Computed values

compound; symmetry; case; functional; remark; result
am-Ga2O3; -; O atom (bonded to 3 Ga at 1.84 to 2.01 Å), quenched structure 2, no defects; r²SCAN with semicore states; "such values missed their lab check; a learned potential made the glass; the sign means little, as η is near 1"; C_Q (e²qQ/h) of ¹⁷O 4.82 MHz
an O vacancy near the interface of amorphous Al2O3 on amorphous InGaZnO4; -; 1.6 Å into the amorphous InGaZnO4 from interface 2; HSE06; "one site in one model; shallow levels aren't counted; includes a wider rearrangement of the stack; a lower structure may be missing"; lowest-formation-energy charge state across the whole amorphous InGaZnO4 band gap 2 e
an isolated pair of neutral Al and Pd atoms; -; lowest electronic state found, classical scattering by the repulsive part of the potential, by centre-of-mass energy; scalar-relativistic LDA; not checked against measurements; "momentum-transfer cross section at 100 eV 3.55 Å²; momentum-transfer cross section at 300 eV 2.20 Å²; momentum-transfer cross section at 1000 eV 1.10 Å²; momentum-transfer cross section at 3000 eV 0.527 Å²"
perovskite NaTaO3; -; (001) film at -2% biaxial strain, space group Pnma, pseudocubic axes a ≤ b; PBEsol on r²SCAN+rVV10 geometries; not checked against measurements; "site-averaged aa component of the Na Born effective charge tensor 1.06 e; mean Na BEC along b 1.06 e; avg. Na Born effective charge (BEC, cc component) 1.07 e; site-averaged aa component of the Ta Born effective charge tensor 8.25 e; mean Ta BEC along b 8.25 e; avg. Ta Born effective charge (BEC, cc component) 8.25 e"
single missing O atom in a stack of monoclinic HfO2(010) between two TiN(001) electrodes with 3.7 further O atoms per nm²; -; interface #2, 2.0 Å from the electrode's outermost atomic layer, first shell of 2 Hf and 1 Ti, 9.4×10¹³/cm²; HSE06; "one site in one model; the defect moves or rebonds away from this site; includes another atom's leaving its site; includes a wider rearrangement of the stack; not checked against measurements"; "E^f at EF of the metal electrode, vs. O2 molecules 4.10 eV; E(O in the electrode on an inner N site, that N displaced towards or into the interface) − E(O at this site) 5.12 eV; ΔE(O at this site + existing V_N in electrode → O on the N site), negative if downhill 0.29 eV; ΔE_seg of O from this site to the nearer interface (negative = favourable) 1.86 eV"
Cu2O(100) with 5.6 bridging OH per nm² (a model of copper's native oxide); -; "H2O adsorbed on a full inhibitor layer of acetylacetone (enol) (bound by Hacac + OH* → C5H7O2* + H2O; 2.8 per nm²), 1.43 nm² cell"; transition-state theory on HSE06-D3(BJ)//r²SCAN+rVV10; r2SCAN+rVV10 missed its lab check on layers' densities and losses; "Arrhenius Ea for molecular desorption at 250 °C 0.36 eV; log10 of the rate constant for non-dissociative desorption in s⁻¹ at 150 °C 12.0; log10 of the rate constant for non-dissociative desorption in s⁻¹ at 250 °C 12.9"
CH3NC(CH3)NCH2 adsorbed on the Al-terminated θ-CuAl2(001) surface; -; -; detailed balance with unit sticking on r²SCAN+rVV10//rev-vdW-DF2; the same calculation in rev-vdW-DF2 missed its lab check on binding energies; "log₁₀ of the desorption rate coefficient in s⁻¹ at 200 °C -20.6; log₁₀ of the desorption rate coefficient in s⁻¹ at 300 °C -13.7; log₁₀ of the desorption rate coefficient in s⁻¹ at 400 °C -8.9"
solid Zr(C11H19O4)2(NEt2)2 (C11H19O4 has SMILES CC(C)(C)OC(=O)C=C([O-])OC(C)(C)C); -; ordered model of a disordered molecular solid, space group P-1, 4 formula units in the primitive cell, assumed isostructural with the hafnium analog; rev-vdW-DF2; -; "mean Zr–O bond distance 2.182 Å; mean Zr–N bond distance 2.081 Å; shortest intermolecular d(O···H) 2.32 Å; shortest intermolecular d(C···H) 2.64 Å; shortest intermolecular H···H distance 2.18 Å"
amorphous In-Ga-Zn oxide (In:Ga:Zn = 5:1:3); -; "In atom (with a share of the trapped electrons; neighbours O at 2.03, 2.23, 2.25, 2.25 and 2.30 Å; nearest metal Zn at 2.79 Å; 2.03 Å from the defect) at an O vacancy (charge 0; the missing O was bonded to 3 In and 1 Zn; nearest metals Zn at 1.6 Å, In at 2.0 Å, In at 2.2 Å, In at 2.4 Å and In at 3.6 Å)"; LAK ΔSCF on r²SCAN geometries; "not checked against measurements; a learned potential made the glass; it may ionize in a larger cell"; core-electron binding energy shift ΔCEBE of In 3d from the In mean in the defect-free film -0.74 eV
SiHI2(ads) → SiI2(ads) + H(ads) on NiSi(010) (Ni/Si termination, b < a < c); -; -; rev-vdW-DF2; the barrier may be far too high, as the path may not begin at the reactant's lowest pose; "dTS(Si-H), breaking bond 2.03 Å; magnitude of the imaginary frequency at the transition state in the rigid-slab approximation 363 cm-1; net Bader charge on the adsorbate in the activated complex -0.68 e; ΔZPE‡ (forward) -0.05 eV"
SiOCH, modeled as methylated amorphous SiO2 with 2.8 Si-CH3 and 1.4 OH per nm²; -; dichlorobis(cyclopentadienyl)hafnium adsorbed, surface cell area 1.45 nm², p = 10 Pa; transition-state theory on optB88-vdW//r²SCAN+rVV10; "not checked against measurements; one patch of a glass that a learned potential made; the slab may have a lower form"; log10 θ_mol,eq (fractional, non-reactive) at 250 °C -4.9
SiFCH3(a) → CH3(a) + SiF(a) on the iridium (111) surface; -; -; rev-vdW-DF2; -; "dTS(C-Si), breaking bond 2.13 Å; magnitude of the imaginary frequency at the transition state in the rigid-slab approximation 113 cm-1; net Bader charge on the adsorbate in the activated complex 0.98 e; ΔZPE‡ (forward) -0.02 eV"
fluorinated wurtzite ZnO(10-10), with 11.9 F per nm²; -; reaction Zn* + 2 F* + H(Me2amd)(g) → Zn vacancy + ZnF(Me2amd)(g) + HF(g) (Me2amd = N,N'-dimethylacetamidinate) at a top Zn atom (originally bonded to 4 F and 1 O), 1.34 nm² cell; RPBE//r²SCAN+rVV10; "r2SCAN+rVV10 missed its lab check on which materials etch; the surface is metastable, as it has a lower form"; overall reaction energy, normalised to the number of atoms removed 1.44 eV
MoO(CH2CHCH2)(a) → MoO(a) + CH2CHCH2(a) on the molybdenum (321) surface; -; -; r²SCAN+rVV10//rev-vdW-DF2; the same calculation in rev-vdW-DF2 missed its lab check; ETS − EIS, with the adsorbed reactant as initial state 0.52 eV
Ru(0001) surface with a 1/4 ML p(2×2) oxygen adlayer in hcp hollow sites; -; "Ga atom (in C4H10Ga; bonded to 2 C, and to 3 Ru of the surface) of reacted GaEt3 (split into C4H10Ga (on Ru) and C2H5 (on Ru)), surface coverage 0.99 nm⁻²"; RPBE ΔSCF on r²SCAN+rVV10 geometries; "its lab check passed, but had no case like this; its calibration, in a metal, may not carry over; other products may be lower"; Ga 2p3/2 core-level binding energy relative to EF (calibrated against one experimental peak) 1115.93 eV
Zr_Al in RuAl(100) (Al termination, depth 5.8 Å); -; -; RPBE on rescaled rev-vdW-DF2 geometries; the same calculation in rev-vdW-DF2 missed its lab check on pure metals; substitution energy E_sub (Zr on the Al site, elemental solid reference states) -0.08 eV
gas-phase electron-impact dissociative ionization WF + e⁻ → F⁺ + W + 2e⁻; -; -; PBE0-D3(BJ)//ωB97X-D3(BJ); "not checked against measurements; a ground state's spin is unsure"; thermodynamic threshold (T = 0 K) 22.68 eV
TiAl3; I4/mmm; Na on Al's site, the lowest of the inequivalent sites; r2SCAN; -; "Bader charge on Na 0.71 e; Na magnetic moment 0.0 Bohr magnetons; trace of the relaxation volume tensor 8.1 Å^3; shortest sodium-titanium distance 2.82 Å; shortest sodium-aluminum distance 2.90 Å"
otherwise clean silicon (001)-(2×1) surface; -; "reaction BCl* → B* + Cl* (decomposition of an adsorbed fragment; the group's Cl moves to a surface Si atom that is bonded to its site) bridging neighbouring atoms of two dimers in one row (Si and Si), periodic surface cell, 2.36 nm²"; transition-state theory on r²SCAN+rVV10; "this method missed its lab check on barriers; a state with two lone dangling bonds may have a lower, spin-polarized form; the surface rearranged as it relaxed"; "log10(k/s⁻¹) at 400 °C 2.5; log10(k/s⁻¹) at 600 °C 4.9; log10(k/s⁻¹) at 800 °C 6.4; log10(k/s⁻¹) at 1000 °C 7.4"
CH3OH_ads on nickel (111); -; -; rev-vdW-DF2; this method missed its lab check on binding energies; "ΔG_ads (harmonic approximation, 200 °C, 10 Pa) 0.59 eV; ΔG_ads (harmonic approximation, 300 °C, 10 Pa) 0.82 eV; ΔG_ads (harmonic approximation, 400 °C, 10 Pa) 1.04 eV"
an intermediate of the gas-phase ligand exchange In(CH3)3 + AlI3 → In(CH3)2I + Al(CH3)I2; -; singlet, with both the old and the new bonds, off the path; PW6B95-D3(BJ)//ωB97X-D3(BJ); not checked against measurements; enthalpy relative to the separated reactants at 298 K -123.8 kJ/mol
van der Waals stack of 4 WSe2 layers ordered AbA, BcB, CaC, AbA from the bottom up; -; registry given bottom first, anions in caps; LDA; not checked against measurements; "vertical distance between the adjacent surface atomic planes of layers 1 and 2, counted from the bottom 3.079 Å; vertical distance between the adjacent surface atomic planes of layers 2 and 3, counted from the bottom 3.086 Å; vertical distance between the adjacent surface atomic planes of layers 3 and 4, counted from the bottom 3.080 Å"
surface reaction cyclo[C(CH2CH3)(SiCl)CHCHCHCH]* → cyclo[C(CH2CH3)(Si)CHCHCHCH]* + Cl* on a δ-Ni2Si(100) surface terminated by Ni (axes chosen so that b < a < c); -; -; rev-vdW-DF2; not checked against measurements; reaction energy relative to isolated adsorbed species, without coadsorbate interactions -0.54 eV
In-Ga-Zn oxide (amorphous, 3:1:2 metal atomic ratio); -; "In atom (bonded to 6 O; 3.67 Å from the defect) at an O vacancy holding one H (charge -1; as H on metal; the missing O was bonded to 2 In, 1 Ga and 1 Zn; nearest metals Ga at 1.9 Å, Zn at 1.9 Å, In at 2.1 Å, In at 2.3 Å and In at 3.7 Å)"; r2SCAN; "such values missed their lab check, which had only other elements; a learned potential made the glass; metals trap two of the electrons, and in HSE06 such forms are almost never as stable as charge +1"; "quadrupole coupling constant C_Q of ¹¹⁵In 126 MHz; η (EFG) 0.54"
YPd5Al2; I4/mmm; r2SCAN structure; r²SCAN + SOC; -; "ρ₀λ product along a (constant mean free path approximation) 17.3 ×10⁻¹⁶ Ω m²; ρ₀λ product along c (constant mean free path approximation) 35.3 ×10⁻¹⁶ Ω m²; ρλ product (constant mean free path, from the direction-averaged conductivity) 20.9 ×10⁻¹⁶ Ω m²"
bare (110)-oriented tungsten surface; -; "C atom (in C5H15N2Si; bonded to 3 H and Si, and to W of the surface) of reacted SiMe2(NMe2)2 (split into C5H15N2Si (on W) and CH3 (on W)), surface coverage 0.88 nm⁻²"; r²SCAN ΔSCF on r²SCAN+rVV10 geometries; "its lab check passed, but had no case like this; other products may be lower"; C 1s core-level binding energy relative to EF (calibrated against one experimental peak) 283.96 eV
Cl-site Bi in free-standing BiOCl single layer; -; -; HSE06; not checked against measurements; formation energy when neutral (from solid Bi and Cl2 gas) 4.01 eV
an O vacancy with added N near the interface of amorphous HfO2 on amorphous In2O3; -; 1.3 Å into the amorphous In2O3 from interface 1; HSE06; "one site in one model; this method missed its lab check"; isotropic hyperfine coupling constant A_iso of the 14N nucleus with the most spin density, charge state 0 29.1 MHz
B-doped, O-deficient anatase TiO2 (2 B_Ti + 1 V_O in 8 f.u.); -; stress-free P1 cell, most stable atomic arrangement found, axes from the ideal anatase lattice (a ≤ b), evaluated for a single domain at 0 K with strain clamped; LDA; "the same calculation in r2SCAN+rVV10 missed its lab check; the anatase cell is probably only metastable"; "average static dielectric constant 25.7; static dielectric constant ε0 in the a direction 33.4; static dielectric constant along b 31.5; c-axis static κ 12.1"
stack of nitrided SiO2 on 4H-SiC(11-20); -; at interface 1; r2SCAN; "one small model of the interface; the same calculation in HSE06 missed its lab check"; "valence band offset (VBM of 4H-SiC less that of amorphous SiO2) 2.12 eV; conduction band offset (CBM of amorphous SiO2 less that of 4H-SiC) 1.64 eV"
reaction Ru(cymene)(chd)(g) → Ru(s) + 21/2 C(s) + 11/2 CH4(g); -; chd: 1,3-cyclohexadiene, cymene: p-cymene; RPBE//rev-vdW-DF2; this method missed its lab check, putting depositions too far uphill; "reaction energy (electronic) -4.89 eV; Gibbs free energy of reaction at 200 °C and 1 bar partial pressure of each gas -7.99 eV; Gibbs free energy of reaction at 300 °C and 1 bar partial pressure of each gas -8.55 eV; Gibbs free energy of reaction at 400 °C and 1 bar partial pressure of each gas -9.10 eV"
isolated Xe⁰–Os⁰ atom pair; -; lowest state found, E(AB) − E(A) − E(B); scalar-relativistic CCSD(T); not checked against measurements; E_int at R = 1.1 Å 216.6 eV